When tetragonal In$_2$WTi$_5$ [I4/mmm] is calculated with r2SCAN, the shear modulus is 61.1 GPa, the Young's modulus is 158 GPa, the Poisson ratio is 0.29, the density is 7.63 g/cm³, the hydrostatic bulk modulus is 127 GPa and the universal anisotropy index is 0.29.

When Sr2O(CN2) [R-3m] is calculated with r2SCAN, the volume is 16.9 Å³ per atom.